Simulation summary

Q: What does RPBE//rev-vdW-DF2 give for loss of the last ligand from Al(N(CH3)3)* to form Al* and N(CH3)3* on Ru(0001)?
A: The activation energy (E_a) relative to the adsorbed reactant state is 1.17 eV.

Q: What does rev-vdW-DF2 give for decomposition of adsorbed Zn(C2H5)F to adsorbed ZnF and adsorbed C2H5 on the Mo(110) surface (remark: this method missed its lab check)?
A: The activation energy (E_a) relative to the adsorbed reactant state is 0.05 eV and the TS energy vs. gas-phase reactant is -1.77 eV.